Simulation summary

compound	symmetry	system	functional	remark	E<sub>surf</sub> [J m⁻²]	experiment
magnesium germanium diarsenide	I-42d, #122	(110) slab, 8.4 Å film	PBEsol	-	0.65	-
MgSb<sub>2</sub>	P2<sub>1</sub>/m, #11	(010) slab, 4.0 Å film	PBE	doubtful: it includes the strain energy of another functional's geometry	0.36	-
ordered Cd<sub>0.8</sub>Hg<sub>0.2</sub>Te	I-4, #82	(100) slab, 10.3 Å film	PET-MAD-S 1.6 (machine-learned potential)	-	0.47	-
TlBiSe2	R-3m	(11-20) surface, 10.8 Å film	PBE	-	0.38	-
orthorhombic tridymite (SiO2)	C2221	(110) surface, 13.2 Å film	r2SCAN	-	1.97	SiO2 (phase not stated): mean surface energy = 0.287 J/m²
cobalt distannide	I4/mcm, #140	(101) slab, 4.1 Å film	PBE	doubtful: it includes the strain energy of another functional's geometry	0.66	-
IrLaP	I4<sub>1</sub>md, #109	(110) slab, 8.7 Å film	r2SCAN+D3(BJ)-ATM	doubtful: it includes the strain energy of another functional's geometry	1.32	-
ferroelectric orthorhombic hafnium(IV) oxide	-	(010) slab, 5.0 Å film	LDA	doubtful: it includes the strain energy of another functional's geometry	2.11	-
InHg	R-3m, #166	(11-20) slab, 9.3 Å film	PBE+D3	doubtful: it includes the strain energy of another functional's geometry	0.51	-
MoGeSi	I4mm	(100) surface, 4.9 Å film	PBEsol	doubtful: it includes the strain energy of another functional's geometry	2.37	-
Ge<sub>2</sub>N<sub>2</sub>O	Cmc2<sub>1</sub>, #36	(110) slab, 4.9 Å film	MACE-MPA-0 (machine-learned potential)	-	1.16	-
WCu	P4/nmm	(100) surface, 9.5 Å film	PBEsol	-	2.72	-
GaCuCoAs	Pmn2<sub>1</sub>, #31	(010) slab, 17.3 Å film	RPBE	doubtful: it includes the strain energy of another functional's geometry	1.45	-
HfTi4N5	Immm	(001) surface, 22.9 Å film	SevenNet-0 (machine-learned potential)	-	2.45	-
PtPd	P4/nmm, #129	(100) slab, 6.9 Å film	r2SCAN	doubtful: it includes the strain energy of another functional's geometry	1.89	-
TiNbGeSi3	C2	(100) surface, 4.2 Å film	PBEsol	-	1.77	-
orthorhombic barium diiodide	-	(010) slab, 8.2 Å film	optB88-vdW	doubtful: it includes the strain energy of another functional's geometry	0.30	-
Ta<sub>3</sub>GeSi<sub>5</sub>	C2, #5	(001) slab, 13.3 Å film	PBEsol	doubtful: it includes the strain energy of another functional's geometry	2.62	-
wurtzite cadmium(II) selenide	P6<sub>3</sub>mc, #186	(11-20) slab, 4.3 Å film	SevenNet-l3i5 (machine-learned potential)	-	0.20	-
HfZrC2	P4/nmm	(100) surface, 8.2 Å film	PBE	doubtful: it includes the strain energy of another functional's geometry	3.46	-
AlGaB<sub>2</sub>N<sub>4</sub>	Cm, #8	(010) slab, 4.2 Å film	PET-OMat-S+D3(BJ) (machine-learned potential)	-	1.76	-
AlIn<sub>2</sub>SbAs<sub>2</sub>	P3m1, #156	(11-20) slab, 8.7 Å film	MACE-MPA-0 (machine-learned potential)	-	0.36	-
copper	Fm-3m, #225	(110) slab, 3.8 Å film	PBE	-	1.93	Cu (Fm-3m): mean surface energy = 1.65 J/m²
AlGa<sub>2</sub>In<sub>2</sub>P<sub>5</sub>	R3m, #160	(11-20) slab, 7.9 Å film	PBEsol	-	0.73	-
ordered Cd<sub>0.5</sub>Hg<sub>0.5</sub>Te	P3m1, #156	(11-20) slab, 4.6 Å film	PBE	doubtful: it includes the strain energy of another functional's geometry	0.10	-
NiPdSi	P3m1, #156	(11-20) slab, 4.0 Å film	r2SCAN	doubtful: it includes the strain energy of another functional's geometry	1.50	-
monoclinic lithium zirconium oxide	C2/c, #15	(010) slab, 9.1 Å film	r2SCAN	doubtful: it includes the strain energy of another functional's geometry	2.52	-
CuCoSi<sub>2</sub>	Pmn2<sub>1</sub>, #31	(100) slab, 12.0 Å film	MACE-MPA-0 (machine-learned potential)	-	1.57	-
PdCoFe<sub>2</sub>	P4/mmm, #123	(110) slab, 7.8 Å film	PBE	-	2.00	-
Pt<sub>2</sub>YSi<sub>2</sub>	P4/nmm, #129	(100) slab, 8.4 Å film	PET-MAD-S 1.6 (machine-learned potential)	-	1.45	-
ordered NbAs<sub>1.5</sub>P<sub>0.5</sub>	Cm, #8	(010) slab, 10.0 Å film	PET-OMAD-S (machine-learned potential)	-	1.70	-
wurtzite magnesium monoxide	-	(10-10) slab, 8.6 Å film	LDA	doubtful: it includes the strain energy of another functional's geometry	1.49	MgO (Fm-3m): surface energy = 1.2 J/m² (298 K)